## crystal of MoS2 grown at anion share 0.85 and a temperature of 1100 °C, with niobium doping of 10^20.5 per cm³
HSE06 with charged-cell correction results
acceptor level EA: 0.167 eV